The etch step (*CH2)SiF3 + H2O(g) → *CH3 + SiF3(OH)(g) (H2O breaking the last Si-C back bond) on hydroxylated (101) face of α-cristobalite (SiO₂) bearing 4.9 Q³ silanols per nm² (1.63 nm² slab model) was studied in rev-vdW-DF2//r2SCAN+rVV10 (remark: not checked against measurements), where its ΔE_ads prior to reaction (< 0 when bound) equals -0.56 eV, its ΔE_rxn with reactants and products at infinite separation equals -0.61 eV, its net energy change from separated reactants to separated products at the best site located equals -0.68 eV, its reaction energy before product desorption (relative to isolated reactants) equals -1.25 eV and its E_des of the gaseous product equals 0.64 eV.